DFT results

When a Zr atom (in C5H5Zr; bonded to 5 C, and to 3 O of the surface) of the adsorbed product of the step O-H* + (O)2Zr(C5H5)(NMe2)* → (O)3Zr(C5H5)* + HNMe2 (earlier: ZrCp(NMe2)3 binds at O-H and loses NMe2 as HNMe2, then the grafted group loses NMe2 as HNMe2 to another O-H) on hydroxylated monoclinic ZrO$_{2}$($\bar{1}$11) surface (4.5 bridging OH/nm²) (adsorbed at a surface density of 0.75 × 10¹⁴ per cm²) is calculated with HSE06 ΔSCF on r²SCAN+rVV10 geometries (remark: not checked against measurements; the product may have lower forms; less sure for a transition metal in a compound), the core-electron binding-energy shift, Zr 3d5/2, relative to Zr bonded to 3 N and 5 C in ZrCp(NMe2)3 gas is 0.45 eV.